DFT results

formula; case; functional; remark; result
a-GaZnO (Ga:Zn = 1:1); "Zn atom (bonded to 4 O; 3.41 Å from the defect) at interstitial H (charge +1; as a hydroxyl; nearest metals Ga at 2.4 Å, Ga at 2.5 Å, Zn at 2.8 Å, Zn at 2.8 Å and Ga at 3.0 Å)"; LAK on r2SCAN geometries; "such values missed their lab check; a learned potential made the glass"; ⁶⁷Zn C_Q 17.5 MHz
amorphous In-Zn oxide (In:Zn = 1:3); "Zn atom (bonded to 5 O; to 4 O without the defect; 2.54 Å from the defect) at an O vacancy holding two H (charge +2; as one H on metal and a hydroxyl; the missing O was bonded to 3 In and 1 Zn; nearest metals Zn at 1.7 Å, In at 2.0 Å, In at 2.6 Å, In at 3.0 Å and In at 3.6 Å)"; r2SCAN meta-GGA; "such values missed their lab check; a learned potential made the glass"; "⁶⁷Zn C_Q -29.3 MHz; EFG tensor asymmetry 0.56"
amorphous In-Zn oxide (In:Zn = 1:2); Zn atom (bonded to 5 O at 1.95 to 2.18 Å), defect-free, quenched sample 4; HSE06 on r2SCAN geometries; "such values missed their lab check; a learned potential made the glass"; ⁶⁷Zn C_Q 17.6 MHz
amorphous multicomponent oxide with In, Ga and Zn cations in a mole ratio of 1:3:6; Zn atom (bonded to 5 O at 1.97 to 2.14 Å), defect-free, quenched sample 5; r2SCAN meta-GGA; "such values missed their lab check; a learned potential made the glass"; "⁶⁷Zn C_Q 6.0 MHz; EFG tensor asymmetry 0.78"
amorphous Ga-Zn oxide (Ga:Zn = 1:5); "Zn atom (bonded to 4 O; 2.46 Å from the defect) at an O vacancy holding two H (charge +2; as one H on metal and a hydroxyl; the missing O was bonded to 1 Ga and 3 Zn; nearest metals Ga at 1.7 Å, Zn at 2.1 Å, Zn at 2.1 Å, Zn at 2.3 Å and Zn at 3.4 Å)"; r2SCAN meta-GGA; "such values missed their lab check; a learned potential made the glass"; "⁶⁷Zn C_Q -23.7 MHz; EFG tensor asymmetry 0.29"
amorphous multicomponent oxide with In, Ga and Zn cations in a mole ratio of 5:1:3; Zn atom (bonded to 5 O at 2.00 to 2.17 Å), defect-free, quenched sample 6; HSE06 on r2SCAN geometries; "such values missed their lab check; a learned potential made the glass"; ⁶⁷Zn C_Q -11.4 MHz
amorphous multicomponent oxide with In, Ga and Zn cations in a mole ratio of 1:1:2; "Zn atom (bonded to 4 O; 2.02 Å from the defect) at an O vacancy (charge +2; the missing O was bonded to 1 In and 2 Zn; nearest metals Zn at 2.0 Å, Zn at 2.4 Å, In at 2.7 Å, Ga at 3.1 Å and Ga at 3.5 Å)"; HSE06 on r2SCAN geometries; "such values missed their lab check; a learned potential made the glass"; ⁶⁷Zn C_Q 22.3 MHz
amorphous multicomponent oxide with In, Ga and Zn cations in a mole ratio of 1:1:4; "Zn atom (bonded to 4 O; 2.61 Å from the defect) at an O vacancy (charge +2; the missing O was bonded to 1 In and 2 Zn; nearest metals Zn at 1.9 Å, Zn at 2.2 Å, Zn at 2.6 Å, In at 3.0 Å and In at 3.4 Å)"; LAK on r2SCAN geometries; "such values missed their lab check; a learned potential made the glass"; ⁶⁷Zn C_Q -13.7 MHz
a-InZnO (In:Zn = 1:5); "Zn atom (bonded to 4 O; 3.71 Å from the defect) at interstitial H (charge -1; as a hydroxyl; nearest metals Zn at 2.5 Å, Zn at 2.5 Å, Zn at 2.6 Å, Zn at 2.7 Å and In at 2.9 Å)"; LAK on r2SCAN geometries; "such values missed their lab check; a learned potential made the glass; it may ionize in a larger cell; metals trap two of the electrons, and in HSE06 such forms are almost never as stable as charge +1; includes a lasting rearrangement of the glass"; ⁶⁷Zn C_Q 15.2 MHz
amorphous multicomponent oxide with In, Ga and Zn cations in a mole ratio of 1:3:2; "Zn atom (neighbours O at 1.90, 1.95, 1.96 and 2.05 Å; nearest metal Ga at 2.79 Å; 2.31 Å from the defect) at an O vacancy (charge +2; the missing O was bonded to 1 In, 2 Ga and 1 Zn; nearest metals In at 2.1 Å, Zn at 2.3 Å, Ga at 2.4 Å, Ga at 2.4 Å and In at 2.8 Å)"; r2SCAN meta-GGA; "such values missed their lab check; a learned potential made the glass"; "⁶⁷Zn C_Q 28.1 MHz; EFG tensor asymmetry 0.50"
a-GaZnO (Ga:Zn = 1:2); "Zn atom (bonded to 4 O; 2.95 Å from the defect) at an O vacancy (charge +2; the missing O was bonded to 1 Ga and 2 Zn; nearest metals Zn at 2.1 Å, Zn at 2.1 Å, Ga at 2.5 Å, Zn at 2.9 Å and Zn at 3.3 Å)"; HSE06 on r2SCAN geometries; "such values missed their lab check; a learned potential made the glass; includes a lasting rearrangement of the glass"; ⁶⁷Zn C_Q 20.9 MHz
amorphous multicomponent oxide with In, Ga and Zn cations in a mole ratio of 5:1:6; "Zn atom (bonded to 5 O; 3.20 Å from the defect) at an O vacancy with one H 2.4 Å away (charge -1; as H on metal; the missing O was bonded to 1 In and 2 Zn; the metals nearest to the vacant site are Zn at 1.5 Å, Zn at 1.6 Å, In at 2.4 Å, Zn at 2.8 Å and Zn at 2.9 Å)"; r2SCAN meta-GGA; "such values missed their lab check; a learned potential made the glass; it may ionize in a larger cell; metals trap two of the electrons, and in HSE06 such forms are almost never as stable as charge +1"; "⁶⁷Zn C_Q 13.7 MHz; EFG tensor asymmetry 0.27"